Computed values

Q: What does r2SCAN+rVV10 give for BaCuS3 (P21)?
A: The √⟨u_a²⟩ of S at 298 K is 0.113 Å, the √⟨u_b²⟩ of S at 298 K is 0.127 Å and the rms thermal displacement of S atoms parallel to c at 298 K is 0.123 Å.

Task: estimate the r2SCAN result for Zr2Pd2InSb (I-42d).
Answer: rms thermal displacement of Zr atoms parallel to c at 298 K 0.069 Å, u_rms of Zr perpendicular to c at 298 K 0.069 Å, rms thermal displacement of Pd atoms parallel to c at 298 K 0.072 Å, u_rms of Pd perpendicular to c at 298 K 0.072 Å, rms thermal displacement of In atoms parallel to c at 298 K 0.073 Å and u_rms of In perpendicular to c at 298 K 0.074 Å

Q: What does r2SCAN+rVV10 give for ordered CaSe0.8S0.2 (Immm)?
A: The √⟨u_a²⟩ of Ca at 298 K is 0.092 Å, the √⟨u_b²⟩ of Ca at 298 K is 0.094 Å, the rms thermal displacement of Ca atoms parallel to c at 298 K is 0.093 Å, the √⟨u_a²⟩ of Se at 298 K is 0.088 Å, the √⟨u_b²⟩ of Se at 298 K is 0.086 Å and the rms thermal displacement of Se atoms parallel to c at 298 K is 0.088 Å.

Task: estimate the r2SCAN+U result for CoPO4 (Pnma).
Answer: √⟨u_a²⟩ of O at 298 K 0.082 Å, √⟨u_b²⟩ of O at 298 K 0.087 Å and rms thermal displacement of O atoms parallel to c at 298 K 0.082 Å